{"formula": "Al(CH3)Br* fragmentation step giving AlBr* + CH3* on an Mo(110) slab", "xc": "rev-vdW-DF2", "remark": "this method missed its lab check; a bond is so stretched that an adsorbate may be little more than its pieces; the barrier may be far too high, as the path may not begin at the reactant's lowest pose; no saddle, as the path falls straight to the products", "barrier along the proposed path, relative to the adsorbed reactant [eV]": 0.80}
{"formula": "Ru(CH3)(CO)2* fragmentation step giving Ru(CO)2* + CH3* on an Ru(0001) slab", "xc": "r²SCAN+rVV10//rev-vdW-DF2", "remark": "the same calculation in rev-vdW-DF2 missed its lab check; no saddle, as the path falls straight to the products", "barrier along the proposed path, relative to the adsorbed reactant [eV]": 0.65}
{"formula": "surface reaction HCl(ads) → Cl(ads) + H(ads) on Rh(111)", "xc": "RPBE//rev-vdW-DF2", "remark": "no saddle was found on the path; the reactant is unbound in this method, so this means little", "barrier along the proposed path, relative to the adsorbed reactant [eV]": 0.00}
{"formula": "scission of Al(CH3)2BrCl* into Al(CH3)2Br* and Cl* on γ-TiAl(110) terminated by Al", "xc": "RPBE//rev-vdW-DF2", "remark": "no saddle, as the path falls straight to the products", "barrier along the proposed path, relative to the adsorbed reactant [eV]": 0.92}
{"formula": "reaction Rh(CH2CHCH2)* → Rh* + CH2CHCH2* on Si-terminated MnP-type RhSi(011) (axes b < a < c)", "xc": "RPBE//rev-vdW-DF2", "remark": "no saddle was found on the path", "barrier along the proposed path, relative to the adsorbed reactant [eV]": 1.18}
{"formula": "surface reaction Ta(HBr)NBr2* → TaNBr2* + HBr* on the N termination of ε-phase TaN(10-11)", "xc": "rev-vdW-DF2", "remark": "this method missed its lab check; no saddle, as the path falls straight to the products; the top lies below the separated reactants or products", "barrier along the proposed path, relative to the adsorbed reactant [eV]": -0.03}
{"formula": "reaction Al(CH3CH(CH2)CH3)2(CH2CHCH2)* → Al(CH3CH(CH2)CH3)2* + CH2CHCH2* on Al/Co-terminated CoAl(110)", "xc": "r²SCAN+rVV10//rev-vdW-DF2", "remark": "the same calculation in rev-vdW-DF2 missed its lab check; a bond is so stretched that an adsorbate may be little more than its pieces; the program warned about an electronic state; no saddle, as the path falls straight to the products; the slab's lower magnetic state isn't used", "barrier along the proposed path, relative to the adsorbed reactant [eV]": 0.08}
{"formula": "decomposition of chemisorbed or physisorbed AlH(CH3)2Br to surface-bound AlH(CH3)2 and Br on Al/Sc-terminated Al3Sc(111)", "xc": "rev-vdW-DF2", "remark": "this method missed its lab check; no saddle, as the path falls straight to the products; the top lies below the separated reactants or products", "barrier along the proposed path, relative to the adsorbed reactant [eV]": -0.03}
{"formula": "the reaction Al(CH3)3* → Al(CH3)2* + CH3* on Ni(111)", "xc": "rev-vdW-DF2", "remark": "this method missed its lab check; it probably has a faster way to split; no saddle, as the path falls straight to the products; the top lies below the separated reactants or products", "barrier along the proposed path, relative to the adsorbed reactant [eV]": -0.07, "highest energy on the proposed pathway, relative to the vapor-phase reactant [eV]": -1.57}
{"formula": "SiI2CH2CHCH2* → CH2CHCH2* + SiI2* on Ni/Si-terminated NiSi(111)", "xc": "RPBE//rev-vdW-DF2", "remark": "no saddle was found on the path", "barrier along the proposed path, relative to the adsorbed reactant [eV]": 1.39}
{"formula": "OOH* → OH* + O* on Ir(111)", "xc": "RPBE//rev-vdW-DF2", "remark": "no saddle was found on the path", "barrier along the proposed path, relative to the adsorbed reactant [eV]": 0.00}
{"formula": "the reaction Al(CH3CH(CH2)CH3)Cl* → Al(CH3CH(CH2)CH3)* + Cl* on Al/Ni-terminated NiAl(110)", "xc": "RPBE//rev-vdW-DF2", "remark": "no saddle was found on the path", "barrier along the proposed path, relative to the adsorbed reactant [eV]": 0.47}
{"formula": "MoF5* → MoF4* + F* on H-precovered, Si-terminated tetragonal MoSi2(112) (7.3 H/nm²)", "case": "slab area 1.24 × 10⁻¹⁴ cm² per cell", "xc": "rev-vdW-DF2", "remark": "this method missed its lab check on clean surfaces' barriers; the surface itself rearranges; the layer rearranges into a higher form than its reference, and a lower one may exist; no saddle, as the path falls straight to the products; further bonds break past the saddle", "barrier along the proposed path, relative to the adsorbed reactant [eV]": 0.06}
{"formula": "decomposition of chemisorbed or physisorbed AlH(CH3)Cl to surface-bound Al(CH3)Cl and H on Al/Ir-terminated IrAl(110)", "xc": "RPBE//rev-vdW-DF2", "remark": "a bond is so stretched that an adsorbate may be little more than its pieces; no saddle was found on the path", "barrier along the proposed path, relative to the adsorbed reactant [eV]": 0.21}
{"formula": "reaction Al(EtCp)Cl* → AlCl* + (EtCp)* on Al-terminated RuAl(100)", "xc": "optB88-vdW//rev-vdW-DF2", "remark": "the same calculation in rev-vdW-DF2 missed its lab check; no saddle, and the path may rise further", "barrier along the proposed path, relative to the adsorbed reactant [eV]": 0.30}
{"formula": "the reaction Al(CH3CH(CH2)CH3)(CH3)* → Al(CH3CH(CH2)CH3)* + CH3* on Al-terminated Al3Ti(110)", "xc": "rev-vdW-DF2", "remark": "this method missed its lab check; no saddle, as the path falls straight to the products", "barrier along the proposed path, relative to the adsorbed reactant [eV]": 0.05}
{"formula": "the reaction W((CH3)3CN)2* → W((CH3)3CN)* + (CH3)3CN* on W(110)", "xc": "r²SCAN+rVV10//rev-vdW-DF2", "remark": "the same calculation in rev-vdW-DF2 missed its lab check; no saddle, and the path may rise further", "barrier along the proposed path, relative to the adsorbed reactant [eV]": 0.75}
{"formula": "reaction Ru(cyclo[CCHCHCHCH])* → Ru* + cyclo[CCHCHCHCH]* on Ru/Si-terminated CsCl-type RuSi(110)", "xc": "optB88-vdW//rev-vdW-DF2", "remark": "the same calculation in rev-vdW-DF2 missed its lab check; no saddle, and the path may rise further", "barrier along the proposed path, relative to the adsorbed reactant [eV]": 1.60}
{"formula": "Al(CH3)3Cl* → Al(CH3)3* + Cl* on the Al-terminated θ-CuAl2(001) surface", "xc": "rev-vdW-DF2", "remark": "this method missed its lab check; no saddle, as the path falls straight to the products", "barrier along the proposed path, relative to the adsorbed reactant [eV]": 0.19}